Calculated properties

Task: estimate the PET-OMat-S (machine-learned potential) result for W2NbCrN4 (space group P3m1) (+2% biaxial strain in the (0001) plane).
Answer: volume 10 Å³/atom

Task: estimate the PBEsol result for γ-AgI (started as zinc blende).
Answer: birefringence (extraordinary less ordinary index) 0.000
When AgI (iodyrite, P63mc) is measured, the size of the birefringence is 0.01 (single crystal, at 589 nm).